{"compound": "interstitial H in amorphous In-Zn oxide (In:Zn = 1:2)", "system": "Fermi level at the conduction band minimum, against ½H2", "method": "r2SCAN", "remark": "a learned potential made the glass; the activation energy is too high, to judge by measurements", "inter-sample standard deviation of the lowest formation energy plus the long-range migration barrier, charge state +1 [eV]": 0.12}